Calculated properties

According to DD-r²SCANH, Zn3HgBeTe5 (Imm2) has a calculated band gap of 1.95 eV. At the hybrid DFT (HSE06) level, Cd3Be3SeTe5 (P3m1) (on the lattice of Be3Zn3SeTe5) shows a calculated band gap of 1.75 eV. At the r²SCAN+rVV10 level, MoSnPt3Se10 (P3m1) shows a calculated band gap of 0.00 eV. According to DFT (r2SCAN), NiAl3 (Pmmm) (+0.8% biaxial strain in the (001) plane) has a calculated band gap of 0.00 eV. Experimentally, unstrained NiAl3 (Pnma) has a band gap of 0 eV (metallic, no gap). According to DFT-PBEsol, AgCuPd2La2Ca2 (Cm) (at 1 GPa) has a calculated band gap of 0.00 eV. According to sX-LDA, In2Ga2P3As (Cc) has a calculated band gap of 0.91 eV. At the r²SCAN+SOC level, Ag2SrSeTe (P3m1) shows a calculated band gap of 0.63 eV. According to DFT-PBEsol, Sn8GePb7 (P-4) (at 1 GPa) has a calculated band gap of 0.00 eV. At the HISS level, Sn5Zn2Hf4 (P2/m) shows a calculated band gap of 0.00 eV. According to SCAN0, HgAg2SiS2Se2 (C2) has a calculated band gap of 2.04 eV. According to AK13, Mg3Al2S6 (R3) (on the lattice of Mg3Al2Se6) has a calculated band gap of 4.04 eV. At the DFT (r2SCAN) level, CoNi2InSb (P-6m2) shows a calculated band gap of 0.00 eV.